crystal, case, theory, E_vac − E_CBM [eV]
Li2Te (dilithium telluride), "(111)-oriented film, ~11 Å thick, outermost Li replaced by In", SCAN, 2.75